DFT results

HSE06 gives Ba2Sr3Pd in Immm (-2.4% biaxial strain in the (001) plane) a V/N of 50.3 Å3/atom.